Calculated properties

Calculations on a (310)-oriented Hf3N4Zr surface (space group Pm-3m) with DFT (r2SCAN) yield a surface energy of 2.17 J/m2.

With DFT (r2SCAN), we obtain for a (100)-oriented K2SnTe3 surface (space group P-1) a surface energy of 0.13 J/m2.

With DFT (r2SCAN), we obtain for a (11-20)-oriented C2Cs2Pt surface (space group P-3m1) a surface energy of 0.33 J/m2.

Calculations on a (211)-oriented GaPt7 surface (space group Fm-3m) with DFT (r2SCAN) yield a surface energy of 1.77 J/m2.